| Crystal | Symmetry | Theory | net magnetization [Bohr magnetons per atom] |
|---|---|---|---|
| Na2Ca2NCl3 | R-3m | r²SCAN | 0.00 |